Computed values

When the (0001) alpha-quartz germanium(IV) oxide surface (7.7 Å thin film) is calculated with HSE06@PBE, the electron affinity is 5.3 eV. We ran r2SCAN on the (010) surface of Pb4SnS3Te2 [I4mm] (12.5 Å film) and found that its electron affinity is 3.3 eV.